{"compound": "wurtzite AlN", "system": "Ag_Al, charge state +1, total spin 3/2, approximate point group C3v", "method": "PBEsol on HSE06 geometries", "summed spin population Σρ(Ag) [electrons]": 0.60, "summed spin population Σρ(Al) [electrons]": 0.10, "summed spin population Σρ(N) [electrons]": 2.29}